DFT results

formula  space group  system  method  calculated band-gap energy [eV]  measured
HfSeS  P3m1, trigonal  -  evGW0@PBEsol  1.5  -
Ba2Au  P-3m1, trigonal  -  DFT-HSE06  0.0  -
LuInNb2O8  Cm  -  LC-ωPBE  10.4  -
Mg2Sc2Zr  I4/mmm  -  DFT-HSE06  0.0  -
Cu2TeBr6  R-3, rhombohedral  uniaxial [1-100] strain of -2.4%  r2SCAN+D3(BJ)  1.4  -
BaCuSnGe2  I4mm  -  HISS  0.0  -
Y3Au3Ag3Al2Ga  Imm2  +3.6% uniaxial strain along [001]  DFT-r2SCAN  0.0  -
KNa2Sb  Fm-3m  -  HSE06@PBE  1.4  band gap = 1.0 eV (cubic, AlCu2Mn type, p-type)
D022 TaNi3  I4/mmm, tetragonal  (001)-plane biaxial strain: -3.6%, cell clamped out of plane  WC  0.0  -
NbVFe  Imma, orthorhombic  -  MS0  0.0  -
Cs2TaSI5  I4mm, tetragonal  -  DFT (LDA)  0.6  -
antiperovskite Mn4N  Pm-3m  -  HISS  0.0  -
BrCl  Cmcm  -1% biaxial strain in the (100) plane  PBE0  4.0  -
Nb3In  Pm-3n, cubic  at 6 gigapascals  HSEsol+SOC  0.0  Nb3In (Pm-3n) at ambient pressure: band gap = 0 eV (a metal, no gap)
yttrium orthoaluminate  R-3c, rhombohedral  (0001)-plane biaxial strain: +2.4%, cell clamped out of plane  B3PW91  6.8  -
CuPS  Pmn21, orthorhombic  -  DFT-HSE06  0.0  -